Computed values

| crystal | method | remark | wavenumber of the most intense infrared band (HSE06) [cm^-1] |
|---|---|---|---|
| kotoite-type Mg3(BO3)2 | hybrid DFT (HSE06) | with a line 96% as strong at 1211 cm⁻¹ | 1300 |